r2SCAN+rVV10 predicts that Li2GeTe2 (space group P-3m1) has a lowest optical phonon frequency at Γ of 22 cm-1 and a maximum phonon frequency ω<sub>max</sub> at Γ (with NAC) of 339 cm-1. r2SCAN+rVV10 predicts that K<sub>2</sub>CdI<sub>2</sub>F<sub>2</sub> (space group I4/mmm) has a lowest optical phonon frequency at Γ of 44 cm-1 and a maximum phonon frequency ω<sub>max</sub> at Γ (with NAC) of 331 cm-1. r2SCAN+rVV10 predicts that bismuth selenoiodide (space group Pnma) has a lowest optical phonon frequency at Γ of 23 cm-1, a maximum phonon frequency ω<sub>max</sub> at Γ (with NAC) of 194 cm-1 and a mean infrared-active phonon frequency of 49 cm-1. r2SCAN+D4 predicts that AlO(CNO) (space group Pmmn) has a lowest optical phonon frequency at Γ of -72 cm-1 and a maximum phonon frequency ω<sub>max</sub> at Γ (with NAC) of 2278 cm-1. r2SCAN+D4 predicts that As<sub>3</sub>PS<sub>6</sub> (space group P1) has a lowest optical phonon frequency at Γ of 50 cm-1 and a maximum phonon frequency ω<sub>max</sub> at Γ (with NAC) of 473 cm-1. r2SCAN+rVV10 predicts that verneite (Na<sub>2</sub>Ca<sub>3</sub>Al<sub>2</sub>F<sub>14</sub>) has a lowest optical phonon frequency at Γ of 87 cm-1 and a maximum phonon frequency ω<sub>max</sub> at Γ (with NAC) of 691 cm-1. r2SCAN+rVV10 predicts that In3IBr2 (space group Cmcm) has a lowest optical phonon frequency at Γ of 21 cm-1, a maximum phonon frequency ω<sub>max</sub> at Γ (with NAC) of 129 cm-1 and a mean infrared-active phonon frequency of 33 cm-1. r2SCAN+rVV10 gives Cu<sub>3</sub>AuB<sub>4</sub>Se<sub>8</sub> (space group P-4) a lowest optical phonon frequency at Γ of 37 cm-1 and a maximum phonon frequency ω<sub>max</sub> at Γ (with NAC) of 624 cm-1.